Calculated properties

compound; method; remark; Cahill minimum lattice thermal conductivity at 300 K [W m-1 K-1]; Cahill-Pohl lower limit to the thermal conductivity at high T [W m-1 K-1]; longitudinal sound velocity v_l [km/s]; shear wave speed [km/s]
La0.78Ta0.14Zr0.08O1.68 glass; r2SCAN+rVV10; a learned potential made the glass; 0.73; 0.78; 4.51; 2.24
Ge0.2P0.1Te0.18Se0.52 glass; r2SCAN+rVV10; "a learned potential made the glass; its conductivities tend to be high"; 0.26; 0.26; 2.23; 1.23
amorphous Sb17Ge5Se46Te32; r2SCAN+rVV10; "a learned potential made the glass; its conductivities tend to be high"; 0.24; 0.24; 2.14; 1.13
amorphous La50Zr40Hf10 oxide; r2SCAN+rVV10; a learned potential made the glass; 0.84; 0.92; 4.84; 2.52
Zr0.72Ta0.21Lu0.07O2.07 glass; r2SCAN+rVV10; a learned potential made the glass; 0.97; 1.1; 5.22; 2.76
Ge0.26Sb0.3Se0.44 glass; r2SCAN+rVV10; "a learned potential made the glass; its conductivities tend to be high"; 0.32; 0.32; 2.60; 1.43
Ge0.13Se0.87 glass; r2SCAN+rVV10; "a learned potential made the glass; its conductivities tend to be high"; 0.23; 0.23; 1.97; 1.05
Al0.21Si0.1Te0.69O1.9 glass; r2SCAN+rVV10; a learned potential made the glass; 0.69; 0.74; 3.72; 2.17
amorphous Si45H39C16 at 2.186 g/cm³; r2SCAN+rVV10; "a learned potential made the glass; the alloy has partly unmixed"; 1.3; 1.7; 7.38; 3.97
amorphous Si72La28 oxynitride with 69% N; r2SCAN+rVV10; a learned potential made the glass; 1.1; 1.4; 6.52; 3.56
Si0.59Al0.41O1.79 glass; r2SCAN+rVV10; a learned potential made the glass; 1.1; 1.3; 6.04; 3.59
Ge0.17Si0.33S0.5 glass; r2SCAN+rVV10; "a learned potential made the glass; its conductivities tend to be high"; 0.47; 0.49; 3.54; 2.07
La0.61Nb0.39O1.89 glass; r2SCAN+rVV10; a learned potential made the glass; 0.74; 0.80; 4.44; 2.21
Ge0.35Te0.5Se0.15 glass; r2SCAN+rVV10; "a learned potential made the glass; its conductivities tend to be high"; 0.27; 0.27; 2.37; 1.31
ZnInSnOx glass (Zn:In:Sn = 79:13:8); r2SCAN+rVV10; a learned potential made the glass; 0.95; 1.1; 5.23; 2.51
Nb0.68Ti0.32O2.34 glass; r2SCAN+rVV10; a learned potential made the glass; 0.92; 1.0; 5.04; 2.78
Hf0.33La0.3Al0.29Si0.08O1.7 glass; r2SCAN+rVV10; a learned potential made the glass; 0.88; 0.98; 4.94; 2.54
As0.3Te0.26Se0.2S0.24 glass; r2SCAN+rVV10; "a learned potential made the glass; its conductivities tend to be high"; 0.27; 0.27; 2.26; 1.20
In0.58Sn0.33Ga0.09Ox glass; r2SCAN+rVV10; a learned potential made the glass; 0.92; 1.0; 5.09; 2.57
amorphous Al76Y12Zr12 oxide; r2SCAN+rVV10; a learned potential made the glass; 1.3; 1.6; 7.24; 3.85
hafnium lanthanum aluminum oxynitride glass (La/(Hf+La+Al) = 0.23, Al/(Hf+La+Al) = 0.06, N/(N+O) = 0.36); r2SCAN+rVV10; a learned potential made the glass; 0.83; 0.92; 4.69; 2.42
Ge0.29As0.41Te0.3 glass; r2SCAN+rVV10; "a learned potential made the glass; its conductivities tend to be high"; 0.33; 0.33; 2.66; 1.47
Zn0.6In0.3W0.1O1.35 glass; r2SCAN+rVV10; a learned potential made the glass; 0.87; 0.96; 4.74; 2.34
amorphous Zn43In33Ga24 oxide; r2SCAN+rVV10; a learned potential made the glass; 0.92; 1.0; 4.96; 2.51